DFT results

gaseous TaF4(OiPr), name: tetrafluoro(isopropoxo)tantalum by binary-encounter-Bethe (BEB) theory on Hartree-Fock orbitals with an ωB97M-V threshold (remark: not checked against measurements; Hartree-Fock's electronic state may differ from DFT's) => peak value of the total electron ionisation cross-section Q_ion 15.3 Å², electron kinetic energy at the ionisation cross-section peak (E_peak) 102 eV
gaseous Ni(CO)3(N2), name: tricarbonyl(dinitrogen)nickel by binary-encounter-Bethe (BEB) theory on Hartree-Fock orbitals with an ωB97M-V threshold (remark: not checked against measurements; its ionization threshold is unsure; Hartree-Fock's electronic state may differ from DFT's) => peak value of the total electron ionisation cross-section Q_ion 13.4 Å², electron kinetic energy at the ionisation cross-section peak (E_peak) 108 eV
gaseous SeMeCl, name: chloro(methyl)selenium by binary-encounter-Bethe (BEB) theory on Hartree-Fock orbitals with an ωB97M-V threshold (remark: not checked against measurements) => peak value of the total electron ionisation cross-section Q_ion 10.2 Å², electron kinetic energy at the ionisation cross-section peak (E_peak) 66 eV
gaseous WH3, name: tungsten trihydride by binary-encounter-Bethe (BEB) theory on Hartree-Fock orbitals with an ωB97M-V threshold (remark: not checked against measurements; Hartree-Fock's electronic state may differ from DFT's) => peak value of the total electron ionisation cross-section Q_ion 7.04 Å², electron kinetic energy at the ionisation cross-section peak (E_peak) 62 eV
gaseous OsF3, name: osmium trifluoride by binary-encounter-Bethe (BEB) theory on Hartree-Fock orbitals with an ωB97M-V threshold (remark: not checked against measurements; Hartree-Fock's electronic state may differ from DFT's) => peak value of the total electron ionisation cross-section Q_ion 7.07 Å², electron kinetic energy at the ionisation cross-section peak (E_peak) 111 eV
gaseous GeMe3(StBu), name: (tert-butanethiolato)trimethylgermane by binary-encounter-Bethe (BEB) theory on Hartree-Fock orbitals with an ωB97M-V threshold (remark: not checked against measurements) => peak value of the total electron ionisation cross-section Q_ion 26.4 Å², electron kinetic energy at the ionisation cross-section peak (E_peak) 70 eV
gaseous CdO, name: cadmium monoxide by binary-encounter-Bethe (BEB) theory on Hartree-Fock orbitals with an ωB97M-V threshold (remark: not checked against measurements; spin-contaminated) => peak value of the total electron ionisation cross-section Q_ion 5.64 Å², electron kinetic energy at the ionisation cross-section peak (E_peak) 90 eV
gaseous InF2, name: indium difluoride by binary-encounter-Bethe (BEB) theory on Hartree-Fock orbitals with an ωB97M-V threshold (remark: not checked against measurements) => peak value of the total electron ionisation cross-section Q_ion 5.59 Å², electron kinetic energy at the ionisation cross-section peak (E_peak) 114 eV
gaseous SiHFBr2, name: dibromofluorosilane by binary-encounter-Bethe (BEB) theory on Hartree-Fock orbitals with an ωB97M-V threshold (remark: not checked against measurements) => peak value of the total electron ionisation cross-section Q_ion 11.0 Å², electron kinetic energy at the ionisation cross-section peak (E_peak) 70 eV
gaseous HOF, name: hypofluorous acid by binary-encounter-Bethe (BEB) theory on Hartree-Fock orbitals with an ωB97M-V threshold => peak value of the total electron ionisation cross-section Q_ion 2.99 Å²
gaseous GeHMe2Cl, name: chlorodimethylgermane by binary-encounter-Bethe (BEB) theory on Hartree-Fock orbitals with an ωB97M-V threshold (remark: not checked against measurements) => peak value of the total electron ionisation cross-section Q_ion 12.5 Å², electron kinetic energy at the ionisation cross-section peak (E_peak) 70 eV
gaseous Hf(NEt2)3, name: tris(diethylamido)hafnium by binary-encounter-Bethe (BEB) theory on Hartree-Fock orbitals with an ωB97M-V threshold (remark: not checked against measurements; Hartree-Fock's electronic state may differ from DFT's) => peak value of the total electron ionisation cross-section Q_ion 43.3 Å², electron kinetic energy at the ionisation cross-section peak (E_peak) 74 eV
gaseous Se(OMe), name: methoxoselenium by binary-encounter-Bethe (BEB) theory on Hartree-Fock orbitals with an ωB97M-V threshold (remark: not checked against measurements) => peak value of the total electron ionisation cross-section Q_ion 8.08 Å², electron kinetic energy at the ionisation cross-section peak (E_peak) 73 eV
gaseous GaMe2(dmae), name: (2-dimethylaminoethoxo)dimethylgallium by binary-encounter-Bethe (BEB) theory on Hartree-Fock orbitals with an ωB97M-V threshold (remark: not checked against measurements) => peak value of the total electron ionisation cross-section Q_ion 22.3 Å², electron kinetic energy at the ionisation cross-section peak (E_peak) 80 eV
gaseous WF6(SMe2), name: (dimethyl sulfide)hexafluorotungsten by binary-encounter-Bethe (BEB) theory on Hartree-Fock orbitals with an ωB97M-V threshold (remark: not checked against measurements; Hartree-Fock's electronic state may differ from DFT's) => peak value of the total electron ionisation cross-section Q_ion 16.6 Å², electron kinetic energy at the ionisation cross-section peak (E_peak) 104 eV
gaseous P(O)H, name: hydridooxophosphorus by binary-encounter-Bethe (BEB) theory on Hartree-Fock orbitals with an ωB97M-V threshold (remark: not checked against measurements) => peak value of the total electron ionisation cross-section Q_ion 4.83 Å², electron kinetic energy at the ionisation cross-section peak (E_peak) 78 eV
gaseous BCl(NH2), name: amidochloroboron by binary-encounter-Bethe (BEB) theory on Hartree-Fock orbitals with an ωB97M-V threshold (remark: not checked against measurements) => peak value of the total electron ionisation cross-section Q_ion 7.50 Å², electron kinetic energy at the ionisation cross-section peak (E_peak) 72 eV
gaseous Ru(NMe2), name: (dimethylamido)ruthenium by binary-encounter-Bethe (BEB) theory on Hartree-Fock orbitals with an ωB97M-V threshold (remark: not checked against measurements; its ionization threshold is unsure; Hartree-Fock's electronic state may differ from DFT's) => peak value of the total electron ionisation cross-section Q_ion 14.9 Å², electron kinetic energy at the ionisation cross-section peak (E_peak) 72 eV
gaseous SnH3(NHtBu), name: (tert-butylamido)trihydridotin by binary-encounter-Bethe (BEB) theory on Hartree-Fock orbitals with an ωB97M-V threshold (remark: not checked against measurements) => peak value of the total electron ionisation cross-section Q_ion 17.8 Å², electron kinetic energy at the ionisation cross-section peak (E_peak) 71 eV
gaseous Ni(dmamp), name: (1-dimethylamino-2-methyl-2-propoxo)nickel by binary-encounter-Bethe (BEB) theory on Hartree-Fock orbitals with an ωB97M-V threshold (remark: not checked against measurements; Hartree-Fock's electronic state may differ from DFT's) => peak value of the total electron ionisation cross-section Q_ion 20.7 Å², electron kinetic energy at the ionisation cross-section peak (E_peak) 84 eV
gaseous ZnMeCl, name: chloro(methyl)zinc by binary-encounter-Bethe (BEB) theory on Hartree-Fock orbitals with an ωB97M-V threshold (remark: not checked against measurements) => peak value of the total electron ionisation cross-section Q_ion 8.83 Å², electron kinetic energy at the ionisation cross-section peak (E_peak) 75 eV
gaseous Ru(acac)(CO)2, name: (acetylacetonato)dicarbonylruthenium by binary-encounter-Bethe (BEB) theory on Hartree-Fock orbitals with an ωB97M-V threshold (remark: not checked against measurements; Hartree-Fock's electronic state may differ from DFT's) => peak value of the total electron ionisation cross-section Q_ion 23.5 Å², electron kinetic energy at the ionisation cross-section peak (E_peak) 87 eV
gaseous AlMe2I, name: iododimethylaluminium by binary-encounter-Bethe (BEB) theory on Hartree-Fock orbitals with an ωB97M-V threshold (remark: not checked against measurements) => peak value of the total electron ionisation cross-section Q_ion 14.2 Å², electron kinetic energy at the ionisation cross-section peak (E_peak) 61 eV
gaseous SnCl2(thf), name: dichloro(tetrahydrofuran)tin by binary-encounter-Bethe (BEB) theory on Hartree-Fock orbitals with an ωB97M-V threshold (remark: not checked against measurements) => peak value of the total electron ionisation cross-section Q_ion 21.0 Å², electron kinetic energy at the ionisation cross-section peak (E_peak) 72 eV
gaseous Al(OAc), name: (acetato)aluminium by binary-encounter-Bethe (BEB) theory on Hartree-Fock orbitals with an ωB97M-V threshold (remark: not checked against measurements) => peak value of the total electron ionisation cross-section Q_ion 9.64 Å², electron kinetic energy at the ionisation cross-section peak (E_peak) 76 eV
gaseous AlH(NiPr2), name: (diisopropylamido)hydridoaluminium by binary-encounter-Bethe (BEB) theory on Hartree-Fock orbitals with an ωB97M-V threshold (remark: not checked against measurements) => peak value of the total electron ionisation cross-section Q_ion 21.5 Å², electron kinetic energy at the ionisation cross-section peak (E_peak) 72 eV
gaseous MoO3, name: molybdenum trioxide by binary-encounter-Bethe (BEB) theory on Hartree-Fock orbitals with an ωB97M-V threshold (remark: not checked against measurements; Hartree-Fock's electronic state may differ from DFT's) => peak value of the total electron ionisation cross-section Q_ion 7.77 Å², electron kinetic energy at the ionisation cross-section peak (E_peak) 98 eV
gaseous In(OiPr)2, name: diisopropoxoindium by binary-encounter-Bethe (BEB) theory on Hartree-Fock orbitals with an ωB97M-V threshold (remark: not checked against measurements) => peak value of the total electron ionisation cross-section Q_ion 22.4 Å², electron kinetic energy at the ionisation cross-section peak (E_peak) 82 eV
gaseous Si(NC4H8), name: (pyrrolidino)silicon by binary-encounter-Bethe (BEB) theory on Hartree-Fock orbitals with an ωB97M-V threshold (remark: not checked against measurements) => peak value of the total electron ionisation cross-section Q_ion 15.7 Å², electron kinetic energy at the ionisation cross-section peak (E_peak) 68 eV
gaseous Al(CF3)2, name: bis(trifluoromethyl)aluminium by binary-encounter-Bethe (BEB) theory on Hartree-Fock orbitals with an ωB97M-V threshold (remark: not checked against measurements) => peak value of the total electron ionisation cross-section Q_ion 10.8 Å², electron kinetic energy at the ionisation cross-section peak (E_peak) 112 eV
gaseous LaCp, name: (cyclopentadienyl)lanthanum by binary-encounter-Bethe (BEB) theory on Hartree-Fock orbitals with an ωB97M-V threshold (remark: not checked against measurements; its ionization threshold is unsure; Hartree-Fock's electronic state may differ from DFT's; a ground state's spin is unsure; spin-contaminated) => peak value of the total electron ionisation cross-section Q_ion 19.6 Å², electron kinetic energy at the ionisation cross-section peak (E_peak) 56 eV
gaseous SnH3(NMe2), name: (dimethylamido)trihydridotin by binary-encounter-Bethe (BEB) theory on Hartree-Fock orbitals with an ωB97M-V threshold (remark: not checked against measurements) => peak value of the total electron ionisation cross-section Q_ion 12.9 Å², electron kinetic energy at the ionisation cross-section peak (E_peak) 68 eV